Calculated properties

With r2SCAN on r2SCAN+rVV10 geometries, we obtain for a C atom (bonded to 2 H and 2 C; C-C 1.51 to 1.52 Å) of intact adsorbed BuSH on bare Ir(111) surface (at a coverage of 0.98/nm²) a Bader charge of C (ground state) of 0.05 e, a Bader charge of C (with the core hole, counting its charge) of -1.07 e and an adsorbate's gain of Bader electrons with the core hole (which overstates the charge transfer) of 0.43.

Calculations on a C atom (bonded to 3 H and C) of intact adsorbed EtOH on dried amorphous SiO2 surface with strained, exposed Si and a free OH density of 1.4 nm⁻² (at a coverage of 0.69/nm²) with r2SCAN on r2SCAN+rVV10 geometries (remark: one small patch, and a learned potential made the glass; the surface is metastable, as it has a lower form) yield a Bader charge of C (ground state) of -0.06 e, a Bader charge of C (with the core hole, counting its charge) of -1.13 e and an adsorbate's gain of Bader electrons with the core hole (which overstates the charge transfer) of 0.08.

With r2SCAN, we obtain for C on the O site paired with N on the O site in m-HfO2 (charge +1, on the O site with 3 Hf at 2.04 to 2.14 Å, atom: C with 1 N at 1.30 Å and 4 Hf at 2.31 to 2.84 Å, part of the defect) a Bader charge of C (ground state) of -0.15 e.

With r2SCAN on r2SCAN+rVV10 geometries, we obtain for a C atom (in C3H5O2; bonded to 2 O and C) of reacted EtCOOH (split into C3H5O2 (on Ta) and H (on Ta)) on TaN(100) (cubic, clean, distorted) (at a coverage of 0.65/nm²) (remark: the thin slab distorts; the surface is metastable, as it has a lower form; other products may be lower) a Bader charge of C (ground state) of 1.61 e, a Bader charge of C (with the core hole, counting its charge) of 0.37 e and an adsorbate's gain of Bader electrons with the core hole (which overstates the charge transfer) of 1.01.

With r2SCAN on r2SCAN+rVV10 geometries, we obtain for a C atom (in CO; bonded to O, and to Co of the surface) of reacted W(CO)6 (split into C5O5W (on Co and Si) and CO (on Co)) on uncovered (111) face of CoSi2 with a terminal silicon–cobalt–silicon trilayer (at a coverage of 0.91/nm²) (remark: other products may be lower) a Bader charge of C (ground state) of 0.84 e, a Bader charge of C (with the core hole, counting its charge) of 0.13 e and an adsorbate's gain of Bader electrons with the core hole (which overstates the charge transfer) of 1.11.

With r2SCAN on r2SCAN+rVV10 geometries, we obtain for a C atom (in CH3; bonded to 3 H, and to 2 Ru of the surface) of reacted AlMe2(OiPr) (split into C4H10AlO (on Al and Ru) and CH3 (on Ru)) on pristine RuAl (110) facet (at a coverage of 1.00/nm²) (remark: other products may be lower) a Bader charge of C (ground state) of -0.37 e, a Bader charge of C (with the core hole, counting its charge) of -1.12 e and an adsorbate's gain of Bader electrons with the core hole (which overstates the charge transfer) of 0.70.

With r2SCAN, we obtain for a substitutional C atom paired with a F interstitial in Ge-I (at the measured lattice, charge -1, atom: C with 4 Ge at 2.08 to 2.13 Å and 1 F at 2.67 Å, part of the defect) a Bader charge of C (ground state) of -1.14 e.

Calculations on a C atom (bonded to 2 H, C and Ga, and to Ni of the surface) of intact adsorbed GaEt3 on bare (010) surface of NiSi (space group Pnma, b < a and b < c) (at a coverage of 0.89/nm²) with r2SCAN on r2SCAN+rVV10 geometries (remark: the thin slab distorts; the surface is metastable, as it has a lower form; partly dissociated, with a bond stretched by over 18%; at best metastable, as a reacted form is lower) yield a Bader charge of C (ground state) of -0.31 e, a Bader charge of C (with the core hole, counting its charge) of -1.13 e and an adsorbate's gain of Bader electrons with the core hole (which overstates the charge transfer) of 0.61.

Calculations on a C atom (bonded to F and 2 C; one of 2 alike) of intact adsorbed hexafluorobutadiene on half-monolayer (2×1) phase of O in triply coordinated sites on Mo(110) (at a coverage of 0.89/nm²) with r2SCAN on r2SCAN+rVV10 geometries (remark: a bond of the surface opens) yield a Bader charge of C (ground state) of 0.64 e, a Bader charge of C (with the core hole, counting its charge) of -0.48 e, an adsorbate's gain of Bader electrons with the core hole (which overstates the charge transfer) of 0.68 and a range of the initial-state C 1s shifts over the like atoms (highest less lowest) of 0.05 eV.

Calculations on a C atom (bonded to 2 H and 2 C) of intact adsorbed CpH on bare Cu(111) surface (at a coverage of 1.14/nm²) with r2SCAN on r2SCAN+rVV10 geometries yield a Bader charge of C (ground state) of 0.03 e, a Bader charge of C (with the core hole, counting its charge) of -1.10 e and an adsorbate's gain of Bader electrons with the core hole (which overstates the charge transfer) of 0.70.

Calculations on a C atom (bonded to H, 2 C and Ru; one of 5 alike) of intact adsorbed RuCpEt(CO)2 on (2×2)-O_hcp/Ru(0001) at θ_O = 0.25 (at a coverage of 0.99/nm²) with r2SCAN on r2SCAN+rVV10 geometries (remark: at best metastable, as a reacted form is lower) yield a Bader charge of C (ground state) of -0.13 e, a Bader charge of C (with the core hole, counting its charge) of -1.24 e, an adsorbate's gain of Bader electrons with the core hole (which overstates the charge transfer) of 0.75 and a range of the initial-state C 1s shifts over the like atoms (highest less lowest) of 0.27 eV.

With r2SCAN on r2SCAN+rVV10 geometries, we obtain for a C atom (in CH3O3S; bonded to 3 H and S) of reacted MeSO3H (split into CH3O3S (on Al) and H (on O)) on OH-terminated amorphous Al2O3 (7.2 OH nm⁻²) (at a coverage of 0.90/nm²) (remark: one small patch, and a learned potential made the glass; the surface is metastable, as it has a lower form; other products may be lower) a Bader charge of C (ground state) of -0.15 e, a Bader charge of C (with the core hole, counting its charge) of -1.17 e and an adsorbate's gain of Bader electrons with the core hole (which overstates the charge transfer) of 0.08.

With r2SCAN on r2SCAN+rVV10 geometries, we obtain for a C atom (in C3H9Si; bonded to 3 H and Si; one of 3 alike) of the adsorbed product of the step O-H* + SiMe3(NMe2) → O-SiMe3* + HNMe2 on Si(100)-(2×1):H,OH with one of each on every dimer and all OH along the same edge of the row (at a coverage of 0.85/nm²) (remark: the product may have lower forms) a Bader charge of C (ground state) of -0.75 e, a Bader charge of C (with the core hole, counting its charge) of -1.39 e, an adsorbate's gain of Bader electrons with the core hole (which overstates the charge transfer) of 0.08 and a range of the initial-state C 1s shifts over the like atoms (highest less lowest) of 0.29 eV.

With r2SCAN on r2SCAN+rVV10 geometries, we obtain for a C atom (bonded to 2 H, O and C; one of 3 alike) of gaseous triethoxoaluminium (Al(OEt)3) (isolated-molecule calculation) a Bader charge of C (ground state) of 0.55 e and a Bader charge of C (with the core hole, counting its charge) of -0.54 e.

Calculations on a C atom (bonded to 2 H, C and Ga; one of 3 alike) of intact adsorbed GaEt3 on amorphous Si3N4 with areal densities of 4.3 × 10¹⁴ NH2/cm² and 4.3 × 10¹⁴ NH/cm² (at a coverage of 0.86/nm²) with r2SCAN on r2SCAN+rVV10 geometries (remark: one small patch, and a learned potential made the glass; the surface is metastable, as it has a lower form) yield a Bader charge of C (ground state) of -0.35 e, a Bader charge of C (with the core hole, counting its charge) of -1.18 e, an adsorbate's gain of Bader electrons with the core hole (which overstates the charge transfer) of 0.11 and a range of the initial-state C 1s shifts over the like atoms (highest less lowest) of 0.22 eV.

Calculations on Mg on the Si site paired with a H interstitial in 4H-SiC (4H polytype, -1 charge state, Si site with 4 C neighbors at 1.88–1.89 Å) with r2SCAN yield a Bader charge of C (one atom 1.8 Å from the defect's centre) of -2.04 e, a Bader charge of C (one atom 2.0 Å from the defect's centre) of -2.74 e, a Bader charge of C (mean over 2 atoms 2.4 Å from the defect's centre) of -2.77 e, a Bader charge of Si (mean over 2 atoms 2.8 Å from the defect's centre) of 2.74 e, a Bader charge of Si (one atom 2.9 Å from the defect's centre) of 2.75 e and a Bader charge of Si (one atom 3.0 Å from the defect's centre) of 2.73 e.

Calculations on a C atom (in C4H10AlO; bonded to 3 H and Al) of the adsorbed product of the step N-H* + AlMe2(OiPr) → N-AlMe(OiPr)* + CH4 on (10-10)-oriented AlN whose outermost Al atoms each carry one NH2 and whose outermost N atoms each carry one H (at a coverage of 1.08/nm²) with r2SCAN on r2SCAN+rVV10 geometries (remark: the product may have lower forms) yield a Bader charge of C (ground state) of -0.59 e, a Bader charge of C (with the core hole, counting its charge) of -1.35 e and an adsorbate's gain of Bader electrons with the core hole (which overstates the charge transfer) of 0.15.

With r2SCAN on r2SCAN+rVV10 geometries, we obtain for a C atom (in C3H9Si; bonded to 3 H and Si; one of 3 alike) of the adsorbed product of the step O-H* + SiMe3(NMe2) → O-SiMe3* + HNMe2 on TiN(111), with a full layer of O in the places of the next N, and H on one O in three (coverage 1.08 per nm²) (remark: an idealized termination; the product may have lower forms; the hole is probably overscreened in this small cell) a Bader charge of C (with the core hole, counting its charge) of -1.44 e and an adsorbate's gain of Bader electrons with the core hole (which overstates the charge transfer) of 0.23.

Calculations on a C atom (bonded to 3 H and C) of gaseous trimethyl(methylcyclopentadienyl)platinum (Pt(MeCp)Me3) (isolated-molecule calculation) with r2SCAN on r2SCAN+rVV10 geometries yield a Bader charge of C (ground state) of 0.14 e and a Bader charge of C (with the core hole, counting its charge) of -1.11 e.

With r2SCAN on r2SCAN+rVV10 geometries, we obtain for a C atom (in CO; bonded to O, and to O and In of the surface) of reacted CO (turned into CHO2 (with OH from the slab, on In and Zn)) on OH-terminated amorphous InGaZnO4 (6.9 OH nm⁻²) (at a coverage of 0.86/nm²) (remark: one small patch, and a learned potential made the glass; the surface is metastable, as it has a lower form; other products may be lower) a Bader charge of C (ground state) of 1.27 e.

Calculations on a C atom (bonded to 2 H, C and As; one of 3 alike) of gaseous triethylarsine (AsEt3) (isolated-molecule calculation) with r2SCAN on r2SCAN+rVV10 geometries yield a Bader charge of C (ground state) of -0.25 e and a Bader charge of C (with the core hole, counting its charge) of -1.14 e.

With r2SCAN on r2SCAN+rVV10 geometries, we obtain for a C atom (bonded to 3 C and Ru; C-C 1.43 to 1.49 Å, C-Ru 2.21 Å) of intact adsorbed Ru(EtCp)2 on bare Rh(111) surface (at a coverage of 1.01/nm²) (remark: partly dissociated, with a bond stretched by over 18%) a Bader charge of C (ground state) of -0.08 e, a Bader charge of C (with the core hole, counting its charge) of -1.19 e and an adsorbate's gain of Bader electrons with the core hole (which overstates the charge transfer) of 0.82.